| crystal | symmetry | case | method | mh* (harmonic average over directions) [m0] |
|---|---|---|---|---|
| trigonal Ga6Al2TeSe7 | P3m1, #156 | +1% biaxial (10-10) strain at constant perpendicular cell length | LDA | 0.262 |